r2SCAN meta-GGA gives Ag1 Ga4 Mg5 (P4/mmm) (remark: metallic, and in good metals electrons carry most of the heat) a bulk over shear modulus of 4.87, a longitudinal sound speed of 3.98 km/s, a transverse sound speed of 1.60 km/s, a mean sound speed of 1.81 km/s, a Debye temperature of 203 K and a minimum lattice thermal conductivity of 0.57 W/(m K). r2SCAN+rVV10 predicts that Ga1 P1 Se4 (I-4) has a bulk over shear modulus of 1.56, a longitudinal sound speed of 3.28 km/s, a transverse sound speed of 1.93 km/s, a mean sound speed of 2.14 km/s, a Debye temperature of 216 K and a minimum lattice thermal conductivity of 0.46 W/(m K). r2SCAN meta-GGA gives Rh1 Y2 Zn1 (P2_1/m) an absorption of a small sphere in water (400 to 700 nm) of 20 μm²/μm³ and an absorption of a small sphere in water (700 to 1350 nm) of 6.0 μm²/μm³. r2SCAN meta-GGA predicts that Ca3 Ge2 In3 Pd1 (P-62m) has an absorption of a small sphere in water (400 to 700 nm) of 17 μm²/μm³ and an absorption of a small sphere in water (700 to 1350 nm) of 4.6 μm²/μm³. r2SCAN+rVV10 shifted to the HSE06 gap gives Cs3 Cu1 K2 Sb2 (R-3m) a refractive index at long wavelengths of 2.50, an electronic permittivity of 6.25, a refractive index at 589 nm of 3.09, a birefringence at long wavelengths of 0.258, a birefringence at 589 nm of 0.576 and an onset of direct absorption at 1 per μm of 2.15 eV. r2SCAN meta-GGA predicts that C2 V3 (R-3c) has a unscreened plasma energy of free electrons of 3.63 eV, a least unscreened plasma energy over polarisations of 2.85 eV, a lowest plasmon of 12.88 eV, a plasmonic quality −ε1/ε2 at 633 nm of 0.02, a sunlight absorbed by an opaque piece of 41 % and a daylight through a 10 nm film of 21 %. Measurements on Br3 Cs1 V1 (P63/mmc) find an ordered moment of 1.8 μB (CsNiCl3 type, for V, extrapolated to 0 K, neutron diffraction). HSE06 hybrid DFT predicts that Br3 Cs1 V1 (P6_3/mmc) has a sizes of the largest moments within atomic spheres (V) of 2.55 μB. HSE06 hybrid DFT gives La2 Ni1 O6 Pd1 (P2_1/c) a theoretical least direct gap of 2.83 eV.